First-principles data

When CeIr2Ge2 (P4/nmm, no. 129) is calculated with r²SCAN, the theoretical E_g is 0.0 eV. We ran r²SCAN on the (001) surface of NaSO4 (P-1) (5.8 Å film) and found that its theoretical E_g is 4.6 eV. When Mg4SnSe2STe2 (Pm, no. 6) is calculated with HSE, the theoretical E_g is 1.0 eV. We ran HSE on Pt4NiAu (P4/mmm, no. 123) and found that its theoretical E_g is 0.0 eV. When a (100)-oriented Be2Zn3SSe4 surface (I-4m2, no. 119) (5.7 Å thick film) is calculated with HSE, the theoretical E_g is 2.5 eV. We ran HSE on a (001)-cut slab of BaRhIn2 (~8 Å thick, outermost In replaced by Al) and found that its theoretical E_g is 0.0 eV. When LuSn2 (Cmcm, no. 63) is calculated with r²SCAN+SOC, the theoretical E_g is 0.0 eV. When a (010)-oriented LaRhGe surface (C2/m, no. 12) (8.8 Å thick film) is calculated with HSE, the theoretical E_g is 0.0 eV.